DFT results

According to HSE06 ΔSCF on r2SCAN+rVV10 geometries, an O atom (in C2H6O3P; bonded to P; accepting 2 H bonds from O) of the adsorbed product of the step O-H* + PO(OMe)3 → O-PO(OMe)2* + MeOH on α-cristobalite SiO2(101) with 4.9 Q³ silanols/nm² (areal coverage of 0.61 per square nanometer) (remark: its lab check passed, but had no case like this; the product may have lower forms) has a core-level O 1s binding energy (from the vacuum level of the adsorbate-free surface, calibrated to one measured line) of 537.41 eV and a core-level O 1s binding-energy shift (relative to the substrate's own line) of -0.54 eV.
At the HSE06 ΔSCF on r2SCAN+rVV10 geometries level, a surface O atom (bonded to H and 3 Zn; level with the adsorbate-free surface's top heavy atom) beside the adsorbed product of the step MeOH → OMe* + H* (MeOH dissociates at a bond to H) on unfunctionalized (10-10) face of ZnO in the wurtzite structure (areal coverage of 0.75 per square nanometer) (remark: the product may have lower forms) shows a core-level O 1s binding energy (from the vacuum level of the adsorbate-free surface, calibrated to one measured line) of 537.49 eV and a core-level O 1s binding-energy shift (relative to the substrate's own line) of 2.12 eV.
At the r2SCAN ΔSCF on r2SCAN+rVV10 geometries level, a surface O atom (bonded to 2 Ga, and to Si of the adsorbate; level with the adsorbate-free surface's top heavy atom) beside reacted SiH2I2 (split into SiH2 (on O) and 2 × I (on Ga)) on beta-Ga2O3 (010) (clean surface) (areal coverage of 0.73 per square nanometer) (remark: its lab check passed, but had no case like this; the surface is metastable, as it has a lower form; other products may be lower) shows a core-level O 1s binding energy (from the vacuum level of the adsorbate-free surface, calibrated to one measured line) of 537.87 eV, a core-level O 1s binding-energy shift (relative to the substrate's own line) of 1.53 eV, an initial-state part of the O 1s shift (relative to the substrate's own line) of 1.34 eV and a final-state (screening) part of the O 1s shift (relative to the substrate's own line) of 0.19 eV.
According to HSE06 ΔSCF on r2SCAN+rVV10 geometries, an O atom (bonded to H and P; donating an H bond to O) of intact adsorbed BuPO3H2 on amorphous Al2O3 with 7.2 OH per nm² (coverage 0.45 per nm²) (remark: its lab check passed, but had no case like this; one small patch, and a learned potential made the glass; the surface is metastable, as it has a lower form) has a core-level O 1s binding energy (from the vacuum level of the adsorbate-free surface, calibrated to one measured line) of 537.99 eV and a core-level O 1s binding-energy shift (relative to the substrate's own line) of 2.00 eV.
According to r2SCAN ΔSCF on r2SCAN+rVV10 geometries, a surface O atom (bonded to 2 Hf, and to B of the adsorbate; accepting an H bond from O; 0.1 Å below the adsorbate-free surface's top heavy atom) beside intact adsorbed BF3 on hydroxylated m-HfO2(001) slab with 7.6 bridge-bonded OH per nm² of surface (areal coverage of 0.95 per square nanometer) (remark: its lab check passed, but had no case like this) has a core-level O 1s binding energy (from the vacuum level of the adsorbate-free surface, calibrated to one measured line) of 536.38 eV, a core-level O 1s binding-energy shift (relative to the substrate's own line) of 1.08 eV, an initial-state part of the O 1s shift (relative to the substrate's own line) of 0.27 eV and a final-state (screening) part of the O 1s shift (relative to the substrate's own line) of 0.81 eV.
At the PBEsol ΔSCF on r2SCAN+rVV10 geometries level, an O atom (in HO2; bonded to H and O, and to In of the surface) of the adsorbed product of the step OH* + H2O2 → OOH* + H2O on hydroxylated (111) surface of bixbyite-type In2O3 with a bridging OH coverage of 3.4 nm⁻² (areal coverage of 0.56 per square nanometer) (remark: the product may have lower forms; less sure, as electrons probably drifted into a level that the hole pulls down) shows a core-level O 1s binding energy (from the vacuum level of the adsorbate-free surface, calibrated to one measured line) of 538.21 eV and a core-level O 1s binding-energy shift (relative to the substrate's own line) of 4.15 eV.
According to HSE06 ΔSCF on r2SCAN+rVV10 geometries, an O atom (in CH3O; bonded to C, and to 2 Y of the surface) of reacted MeOH (split into CH3O (on Y) and H (on O)) on bixbyite Y2O3 exposing an adsorbate-free (111) plane (areal coverage of 0.52 per square nanometer) (remark: its lab check passed, but had no case like this; other products may be lower) has a core-level O 1s binding energy (from the vacuum level of the adsorbate-free surface, calibrated to one measured line) of 535.56 eV and a core-level O 1s binding-energy shift (relative to the substrate's own line) of 1.81 eV.
According to r2SCAN ΔSCF on r2SCAN+rVV10 geometries, a surface O atom (bonded to H and Si, and to Sn of the adsorbate; donating an H bond to O; level with the adsorbate-free surface's top heavy atom) beside intact adsorbed SnCl4 on Si(100)-(2×1), with one OH and one H on each dimer, and every OH on the same side of the row (coverage 0.85 per nm²) (remark: its lab check passed, but had no case like this; the surface is metastable, as it has a lower form; at best metastable, as a reacted form is lower) has a core-level O 1s binding energy (from the vacuum level of the adsorbate-free surface, calibrated to one measured line) of 537.21 eV.
According to r2SCAN ΔSCF on r2SCAN+rVV10 geometries, an O atom (in C2H3O2; bonded to C; accepting an H bond from N) of reacted acetic acid (split into C2H3O2 (on Si) and H (on N)) on a-Si3N4 with 4.3 F/nm² and 4.3 NH/nm² (areal coverage of 0.86 per square nanometer) (remark: its lab check passed, but had no case like this; one small patch, and a learned potential made the glass; the surface is metastable, as it has a lower form; other products may be lower) has a core-level O 1s binding energy (from the vacuum level of the adsorbate-free surface, calibrated to one measured line) of 537.07 eV.
At the PBEsol ΔSCF on r2SCAN+rVV10 geometries level, a surface O atom (bonded to 2 Ti, and to Al of the adsorbate; level with the adsorbate-free surface's top heavy atom) beside intact adsorbed AlMe2(OiPr) on clean (101)-oriented anatase-type TiO2 surface (areal coverage of 0.86 per square nanometer) (remark: its lab check passed, but had no case like this) shows a core-level O 1s binding energy (from the vacuum level of the adsorbate-free surface, calibrated to one measured line) of 536.09 eV and a core-level O 1s binding-energy shift (relative to the substrate's own line) of 0.42 eV.
At the PBEsol ΔSCF on r2SCAN+rVV10 geometries level, a surface O atom (bonded to 5 Mg, and to Si of the adsorbate; 0.2 Å above the adsorbate-free surface's top heavy atom) beside intact adsorbed SiH2(NHtBu)2 on MgO(100) (clean surface) (areal coverage of 0.71 per square nanometer) (remark: its lab check passed, but had no case like this) shows a core-level O 1s binding energy (from the vacuum level of the adsorbate-free surface, calibrated to one measured line) of 535.32 eV and a core-level O 1s binding-energy shift (relative to the substrate's own line) of 1.28 eV.
According to PBEsol ΔSCF on r2SCAN+rVV10 geometries, a surface O atom (bonded to Al, and to Al of the adsorbate; 0.1 Å below the adsorbate-free surface's top heavy atom) beside intact adsorbed AlCl3 on AlN(10-10), with one OH on each top Al and one H on each top N (coverage 1.08 per nm²) (remark: its lab check passed, but had no case like this; the surface is metastable, as it has a lower form; a bond of the surface opens) has a core-level O 1s binding energy (from the vacuum level of the adsorbate-free surface, calibrated to one measured line) of 534.73 eV.
At the HSE06 ΔSCF on r2SCAN+rVV10 geometries level, a surface O atom (bonded to 3 Zr, and to Zr of the adsorbate; 0.8 Å below the adsorbate-free surface's top heavy atom) beside intact adsorbed ZrCp(NMe2)3 on hydroxylated m-ZrO2(-111) slab with 4.5 bridge-bonded OH per nm² of surface (areal coverage of 0.75 per square nanometer) (remark: its lab check passed, but had no case like this; partly dissociated, with a bond stretched by over 18%; a bond of the surface opens) shows a core-level O 1s binding energy (from the vacuum level of the adsorbate-free surface, calibrated to one measured line) of 534.40 eV and a core-level O 1s binding-energy shift (relative to the substrate's own line) of -0.24 eV.
At the r2SCAN ΔSCF on r2SCAN+rVV10 geometries level, an O atom (bonded to 2 Si and Ti of the surface) of reacted SO2 (split into 2 × O (on Si and Ti) and S (on Si and Ti)) on bare TiSi2 (001) substrate (C54 phase) (areal coverage of 0.64 per square nanometer) (remark: its lab check passed, but had no case like this; the thin slab distorts; the surface is metastable, as it has a lower form; other products may be lower) shows a core-level O 1s binding energy (from the Fermi level, calibrated to one measured line) of 531.34 eV.
According to PBEsol ΔSCF on r2SCAN+rVV10 geometries, a surface O atom (bonded to H and Ga, and to Zn of the adsorbate; level with the adsorbate-free surface's top heavy atom) beside the adsorbed product of the step O-H* + ZnEt2 → O-ZnEt* + C2H6 on (110)-oriented GaAs whose outermost Ga atoms each carry one OH and whose outermost As atoms each carry one H (areal coverage of 0.74 per square nanometer) (remark: its lab check passed, but had no case like this; the surface is metastable, as it has a lower form; the product may have lower forms) has a core-level O 1s binding energy (from the vacuum level of the adsorbate-free surface, calibrated to one measured line) of 536.27 eV.
According to LAK ΔSCF on r2SCAN geometries, an O atom (bonded to 3 Hf at 2.06 to 2.36 Å and 1 Ti at 2.26 Å; 3.9 Å from the defect's centre; 3.1 Å into the monoclinic HfO2(001) from the electrode's outer plane) at Cl on C's site (0.8 Å into the electrode from the electrode's outer plane) in a stack of monoclinic HfO2(001) between Ti3AlC(001) electrodes (remark: atoms' shifts narrowly missed their lab check; one small model of the interface; includes a wider rearrangement of the stack; the stack's own moments are left out; the oxide's binding energies are probably too high) has a core-level O 1s binding energy (from the Fermi level, calibrated to one measured line) of 531.58 eV.